Computed values

Ge dangling bond back-bonded to three Si atoms near the SiO2/relaxed Si0.75Ge0.25(001) interface, 0.6 Å from interface 2 on the Si0.75Ge0.25 side
functional: HSE06
remark: one site in one model; one charge is only metastable; this method failed its lab check on Si and SiC
(+1/0) charge transition level above the VBM of Si0.75Ge0.25: -0.23 eV
CTL (+1/0) depth below the Si0.75Ge0.25 CBM: 1.24 eV
ε(+1/0) − E_VBM, a-SiO2: 3.80 eV
energy from the +1/0 transition level up to the amorphous SiO2 CBM: 3.67 eV